First-principles data

According to r2SCAN+rVV10, Rh_W in free-standing monolayer 2H-WSe2 (remark: not checked against measurements) has a neutral formation energy relative to fcc Rh and bcc W of 2.80 eV.

According to hybrid DFT (HSE06), Ta on Mo's site in free-standing monolayer 2H-MoS2 (remark: not checked against measurements) has a neutral formation energy with elemental references body-centred cubic tantalum and molybdenum of -0.32 eV.